Computed values

Calculations on cubic TaRuAs (F-43m) with DFT (LDA) yield a lowest optical phonon frequency at Γ (imaginary shown as negative) of 183.8 cm^-1 and a birefringence (ne − no) of 0.000.
With CHGNet 0.3.0 (machine-learned potential), we obtain for Rb2AsAgCl6 (Fm-3m) (on the lattice of Rb2ScAgCl6) a lowest optical phonon frequency at Γ (imaginary shown as negative) of 15.60 cm^-1.